Calculated properties

Q: What does r2SCAN+rVV10 give for a bilayer of HfSSe (S-Hf-Se from the bottom) on HfSSe (Se-Hf-S from the bottom) sliding from AcB CbA to AcB AcB stacking (sites lettered from the bottom, anions in capitals) (remark: not checked against measurements)?
A: The peak interlayer shear stress (out of AcB AcB stacking) is 402 MPa.

Q: What does r2SCAN+rVV10 give for a surface Hf atom (bonded to 6 O, and to I of the adsorbate; 1.4 Å below the adsorbate-free surface's top heavy atom; one of 4 alike) beside intact adsorbed HfI4 on pristine (-111) facet of m-HfO2 (adsorbed at a surface density of 0.76 × 10¹⁴ per cm²)?
A: The Hf-O bond length (min) is 2.09 Å, the maximum Hf–O bond length is 2.17 Å and the surface–adsorbate Hf–I bond length is 3.03 Å.

Q: What does TASK give for interstitial H near the interface of SiO2 on 4H-SiC(11-20) (1.5 Å into the 4H-SiC from interface 1, bonded to 1 C + 1 Si at charge +1, bonded to 2 Si at charge -1) (remark: one site in one model; a metastable level in HSE06; the same calculation in HSE06 missed its lab check)?
A: The trap energy ET − EV for the +1/0 transition, with EV of 4H-SiC is 2.03 eV and the trap energy ET − EV for the 0/-1 transition, with EV of 4H-SiC is 1.32 eV.

Q: What does hybrid DFT (HSE06) give for Ar_i diffusion in anatase titanium dioxide [I4_1/amd] (path: the lowest for long-range travel, charge 0) (remark: not checked against measurements)?
A: The migration barrier is 0.56 eV.

Q: What does hybrid DFT (HSE06) give for Ga on Sn's site next to Nb on Sn's site in rutile SnO2 [P42/mnm] (in its lowest form at each charge) (remark: not checked against measurements)?
A: The relaxation volume in charge state 0 is -6.5 Å3, the slope of the defect formation energy versus biaxial strain in the (001) plane (tensile positive) for charge state 0 is 72 meV/% and the dE_f/dε (uniaxial stress ∥ [100], tensile ε > 0, q = 0) is 15 meV/%.

Q: What does DFT (r2SCAN) give for GaAlAs2 (P-4m2) at a substitutional Mg doping level of 1.4×10²¹/cm³ (12.5% of Al positions) (ordered alloy, periodic dopants in charge state q = 0, undoped lattice parameters from r2SCAN) (remark: not checked against measurements)?
A: The average linear lattice expansion if the cell were free to relax is 0.314 %, the (c − c₀)/c₀ expected on cell optimisation is 0.374 %, the fractional change in lattice spacing normal to c if the supercell were relaxed is 0.284 %, the relative change in lattice parameter per unit dopant concentration is 2.29 Å3 and the calculated change in Eg due only to the lattice strain from the dopants is -0.032 eV.

Task: estimate the RPBE result for H diffusion along the coincidence interface of Mo(110) with bcc Ta(110) (matched at 9:8 surface cells, rotated by 19.5°, Ta strained by 1.1% and 1.1%) (remark: the same calculation in r2SCAN missed its lab check; an idealized interface; the defect probably lies lower away from the interface; an atom of the conductor has entered the other material).
Answer: Q along [-111] (formation + migration) 0.29 eV, Q along [1-12] (formation + migration) 0.29 eV, activation energy in the easiest direction minus the bulk value 0.13 eV and activation energy in the easiest direction minus the bulk value, plus the segregation energy -0.24 eV

Task: estimate the r2SCAN molecular dynamics result for one impact of a neutral 25 eV Xe atom on reconstructed F-terminated a-SiO2 surface (θ = 0°, impact point 0.1 Å from the uppermost Si atom, impact parameter 0.89 Å to an F at +0.8 Å and 0.10 Å to an Si at −0.4 Å relative to the top, Ts = 0 K, depth positive below the highest host atom, negative above) (remark: the total energy wasn't well conserved; one trajectory, not a mean; a learned potential made the glass).
Answer: kinetic energy carried by the projectile 1.3 fs into the trajectory 25.01 eV, kinetic energy carried by the projectile 11.6 fs into the trajectory 24.92 eV, kinetic energy carried by the projectile 22.4 fs into the trajectory 24.07 eV, kinetic energy carried by the projectile 33.6 fs into the trajectory 20.06 eV, kinetic energy carried by the projectile 46.3 fs into the trajectory 14.46 eV and kinetic energy carried by the projectile 62.8 fs into the trajectory 6.74 eV

Task: estimate the r2SCAN ΔSCF on HSE06 geometries result for a Si atom (bonded to 4 O at 1.61 to 1.64 Å; bonded to the added O; 2.6 Å into the amorphous SiO2 from the Si/SiO2 interface at the channel's upper face) at interstitial O (charge 0; 1.4 Å into the amorphous SiO2 from the Si/SiO2 interface at the channel's upper face) in a stack of HfO2/SiO2 on a (001)-oriented silicon substrate (remark: atoms' shifts narrowly missed their lab check; one small model of the interface; atoms move off their sites; the frozen core made Si's shifts 12% too large in test molecules).
Answer: ΔEB(Si 2p) relative to the same atom in the defect-free system -0.08 eV

Task: estimate the optB88-vdW//rev-vdW-DF2 result for CH3CH2OH(ads) → CH3CH2O(ads) + H(ads) on Mo(110) at a N(CH3)2 precoverage of 4.5 nm⁻² (slab area 1.12 × 10⁻¹⁴ cm² per cell) (remark: the same calculation in rev-vdW-DF2 missed its lab check on clean surfaces' barriers; the layer rearranges into a higher form than its reference, and a lower one may exist; it binds differently on the clean surface).
Answer: change in transition-state energy from the clean surface, with both energies relative to the gas 0.53 eV

Task: estimate the DFT (r2SCAN) result for Mo on In's site in zinc-blende InP [F-43m] (net spin 2 μB at charge +1 and 1 μB at charge 0) (remark: such barriers missed their lab check, and real ones can be far lower).
Answer: height of the crossing point above the initial-state minimum in the configuration coordinate diagram, electron capture at q = +1 0.01 eV, Marcus electron-capture barrier, q = +1 0.01 eV, classical activation energy for hole capture at charge 0, from the CC diagram 2.11 eV and Marcus hole-capture barrier, q = 0 1.84 eV

Task: estimate the hybrid DFT (HSE06) result for a defect pair of a zinc dopant on a gallium site and a titanium dopant on a gallium site (Zn_Ga–Ti_Ga) in beta-gallium oxide (net charge +1, electron spin 1/2, host Ga sites with 4 bonds to O averaging 1.84 Å and 6 averaging 2.00 Å, symmetry close to C1).
Answer: total spin-up minus spin-down population of the Ga atoms -0.02 electrons, total spin-up minus spin-down population of the O atoms 1.02 electrons, total spin-up minus spin-down population of the Ti atoms 0.00 electrons and total spin-up minus spin-down population of the Zn atoms 0.00 electrons

Task: estimate the HISS result for a defect pair of tin at a substitutional site and gallium at a substitutional site (Sn_Si–Ga_Si) in diamond cubic silicon (N↑ − N↓ equivalent to 1 μB at q = 0 and 0 μB at q = -1) (remark: the pair isn't bound at some charges; such values missed their lab check).
Answer: Eem for electron capture at q = 0 (vertical, if radiative) 0.91 eV, vertical electron photoionization energy of the defect in charge state -1 1.25 eV, Eem for hole capture at q = -1 (vertical, if radiative) 0.17 eV and vertical optical ionization energy, hole to the valence band, initial charge state 0 0.51 eV

Task: estimate the RPBE//r2SCAN+rVV10 result for the ligand transfer F* + AlCl(CH3)2 → CH3* + AlFCl(CH3), which hands CH3 to a top Al atom (originally bonded to 2 O and 2 F; already with 2 CH3 in place of as many F) on fluorinated α-Al2O3(0001), with 10.2 F per nm² (1.37 nm² cell) (remark: r2SCAN+rVV10 missed its lab check on barriers; a lower path may exist; the barrier may be largely the molecule's release from another site; the starting surface has a lower form).
Answer: intrinsic activation energy (relative to the adsorbed reactant) 3.31 eV, saddle-point energy relative to the separated reactants 2.75 eV and energy barrier of the back reaction from the adsorbed products 0.34 eV

Q: What does r2SCAN+rVV10 give for the band of the bend of CH bonded to two C and Ru (mixed with the antisymmetric deformation of CH3 bonded to C; C-C stretch of C bonded to two C and O; the highest in wavenumber of 4 such; one mode per cell) at the reacting site after the step Cu(acac)2 → Cu(acac)* + acac* on Ru(0001) with no preadsorbed species (computational cell 1.0 nm² in area) (remark: such values missed their lab check in r2SCAN+rVV10; the product may have lower forms)?
A: The harmonic vibrational frequency is 1404 cm-1.

Q: What does r2SCAN+rVV10 give for the reaction CH3Cl(g) → CH3* + Cl* (dissociative adsorption) at the two atoms of one dimer (bare Si and bare Si) on otherwise H-terminated 3C-SiC(001)-(2×1) surface (slab model with a 1.52 nm² lateral cell)?
A: The C-Si bond length of the newly formed bond in the product is 1.88 Å and the Cl-Si bond length of the newly formed bond in the product is 2.08 Å.

Q: What does DFT (LDA) give for anatase TiO2 with 1 B for Ti and 1 interstitial H in 16 formula units (lowest arrangement found, stress-free, space group P1, the ideal anatase cell's axes a ≤ b) (remark: the same calculation in PBEsol on the r2SCAN+rVV10 structure missed its lab check)?
A: The a-axis high-frequency permittivity ε∞ is 6.65, the bb component of the electronic dielectric tensor is 6.50 and the c-axis electronic dielectric constant is 5.97.

Task: estimate the hybrid DFT (HSE06) result for a fluorine dopant on an oxygen site (F_O) in alpha-beryllium oxide (total magnetic moment 1 μB for q = -2 and 0 μB for q = -3, metastable configuration at q = -3) (remark: one charge is never the lowest (negative U)).
Answer: charge-state transition level (2-/3-) referenced to the VBM 8.88 eV and charge-state transition level (2-/3-) under the CBM 0.69 eV

Task: estimate the BEEF-vdW on rev-vdW-DF2 geometries result for an ordered monolayer of the carboxylic acid C19H38O2 (R-COOH → RCOO* + ½ H2, R = octadecyl) on bare (110)-oriented copper surface (surface density 5.58 molecules per nm², 1 in each cell) (remark: not checked against measurements).
Answer: work function of the bare surface 4.65 eV

Q: What does RPBE at r2SCAN's lattice give for a defect pair of a nitrogen dopant on an oxygen site and a germanium dopant on an yttrium site (N_O–Ge_Y) in cubic yttrium oxide (charge -2, C1 symmetry, local vibrational mode: the only one, mainly a stretch of Ge-N) (remark: its lab check passed, but had no case like this)?
A: The harmonic frequency is 665 cm-1.

Task: estimate the r2SCAN+rVV10 result for the reaction Si-O + HBr → Si-Br + H-O of one molecule with one Si-O bond in organosilicate glass (SiCOH) with one methyl group to three Si (modelled as Si30C10O55H30) (at one 1.65 Å bond picked for a low transition state, with the attacked Si bonded to 3 O and 1 C, and the leaving O to 2 Si at an angle of 122° to the bond, before the molecule comes) (remark: the glass is a bond-switching model).
Answer: QTAIM charge of the attacked Si center 3.16 e and net Bader charge on the departing O -1.63 e

Task: estimate the harmonic transition-state theory on optB88-vdW//rev-vdW-DF2 result for the reaction cyclo[CCCCHCHCH]* → CCHCHCHCC* on Si/Ti-terminated C54-TiSi2(131) (axes a < b < c) (remark: the same calculation in rev-vdW-DF2 missed its lab check on barriers).
Answer: log10 of the forward rate constant in s⁻¹ at 200 °C 0.1, log10 of the forward rate constant in s⁻¹ at 300 °C 2.3, log10 of the forward rate constant in s⁻¹ at 400 °C 3.9 and base-10 logarithm of the reverse reaction rate constant in s⁻¹ at 300 °C 1.7

Q: What does binary-encounter-Bethe (BEB) theory on G0W0 levels//ωB97X-D3(BJ) give for gaseous RhCp(CO)(N2) (name: carbonyl(cyclopentadienyl)(dinitrogen)rhodium) (remark: not checked against measurements)?
A: The total EI cross section (50 eV) is 23.2 Å², the total EI cross section (70 eV) is 24.7 Å², the total EI cross section (100 eV) is 24.4 Å², the total EI cross section (200 eV) is 19.8 Å², the total EI cross section (500 eV) is 11.9 Å² and the total EI cross section (1000 eV) is 7.28 Å².

Q: What does HSE06 on r2SCAN geometries give for an O atom (bonded to 2 Ga and 1 Zn; 3.34 Å from the defect) at interstitial H (charge -1; as H on metal; nearest metals In at 1.7 Å, Ga at 2.5 Å, Ga at 3.1 Å, Ga at 3.1 Å and In at 3.2 Å) in amorphous mixed oxide of indium, gallium and zinc in the atomic proportions 1:2:1 (remark: such values missed their lab check; a learned potential made the glass; usually not the lowest form at this charge)?
A: The ¹⁷O C_Q is 5.92 MHz.

Task: estimate the dielectric-dependent range-separated hybrid r2SCAN result for Te on S's site beside a vacancy of S in the same plane in free-standing monolayer 2H-MoS2 (remark: such values missed their lab check).
Answer: charge-state transition level (0/-) referenced to the VBM 2.04 eV, charge-state transition level (0/-) under the CBM 0.72 eV and Fermi-level position of the 0/-1 charge-state transition, with the vacuum level as zero -4.62 eV

Task: estimate the hybrid DFT (HSE06) result for interstitial Au in Ge4SeS3 [P-1] (an ordered alloy, with the pure elements as reservoirs) (remark: a lower state may be missing; not checked against measurements).
Answer: E_form (EF at midgap) 1.36 eV, lowest-formation-energy charge state at midgap 1 e, charge-state +1 formation energy (EF at the VB maximum) 0.55 eV and charge-state -1 formation energy (EF at the VB maximum) 2.74 eV

Q: What does HSE06 on r2SCAN geometries give for a Zn atom (bonded to 4 O; 3.85 Å from the defect) at interstitial H (charge -1; as H on metal; nearest metals In at 1.8 Å, In at 2.2 Å, Zn at 2.4 Å, Ga at 3.1 Å and Ga at 3.3 Å) in am-InGaZnO4 (remark: such values missed their lab check; a learned potential made the glass; usually not the lowest form at this charge; includes a lasting rearrangement of the glass; the sign means little, as η is near 1)?
A: The electric quadrupole interaction constant C_Q(⁶⁷Zn) is -17.2 MHz.

Task: estimate the hybrid DFT (HSE06) result for a defect pair of a titanium dopant on an aluminum site and a hafnium dopant on an aluminum site (Ti_Al–Hf_Al) in w-aluminum nitride (most stable configuration of each charge state) (remark: the spin is unsure; not checked against measurements).
Answer: charge-state transition level (0/-) referenced to the VBM 5.02 eV, pressure coefficient of ε(0/-1) − EV 14 meV/GPa and pressure coefficient of the depth of the (0/-1) charge transition level below the conduction band edge 30 meV/GPa

Task: estimate the ωB97M-V//r2SCAN+rVV10 result for the reaction Hf(acac)4* → Hf vacancy + Hf(acac)4(g) at a top Hf atom (originally bonded to 6 F) on amorphous HfOF2 (a-HfOF2) (periodic surface cell, 1.39 nm² in area) (remark: not checked against measurements; a state may be metastable; crowded by its periodic images; one site of one small amorphous model).
Answer: desorption energy of the volatile etch product 3.57 eV

Task: estimate the HSE06 on r2SCAN+rVV10 geometries result for an isolated slab with 8 metal-atom layers built from bulk ferroelectric Pca21 Hf0.5Zr0.5O2 in the (101) orientation ([001] polar axis, Hf and Zr on alternating atomic planes, HF adsorbed on both surfaces at 1 per 37 Å² each) (remark: not checked against measurements; includes the effect of the field from its faces' net charge; it may have no barrier to the lower form; only metastable).
Answer: surface excess energy per unit area relative to the parent crystal and gaseous HF at 0 K, averaged over both sides 0.575 J m-2 and excess energy over the bulk monoclinic (P21/c) polymorph and free HF molecules at 0 K 231.7 meV per cation

Task: estimate the RPBE//rev-vdW-DF2 result for the surface reaction ZrF4* + SiH3* → ZrF3* + SiH3F* on an Si-terminated (021) slab of ZrSi2 (axes c < a < b) (remark: the saddle is only one stage's, and another may be higher; DFT didn't follow the whole path).
Answer: transition-state energy relative to the separately adsorbed reactants 1.28 eV

Q: What does harmonic transition-state theory on RPBE//rev-vdW-DF2 give for the reaction Al(CH3)(Cp)* → Al(Cp)* + CH3* on Al-terminated D023-ZrAl3(110)?
A: The log10 of the forward rate constant in s⁻¹ at 200 °C is 11.9, the log10 of the forward rate constant in s⁻¹ at 300 °C is 12.0, the log10 of the forward rate constant in s⁻¹ at 400 °C is 12.1 and the log₁₀(k_−1/s⁻¹), reverse step, per site with θ = 1 for each reacting adsorbate, T = 300 °C is 8.6.